compound & case & theory & remark & largest change in Hf-O bond length on adsorption [Å] \\
\hline
Hf(MeCp)2Me(OMe) adsorbed on bare Ru(0001) & adsorbed without dissociation, 0.63/nm² & r2SCAN+rVV10 & partly dissociated, with a bond stretched by over 18%; at best metastable, as a reacted form is lower in r2SCAN+rVV10 & 0.043 \\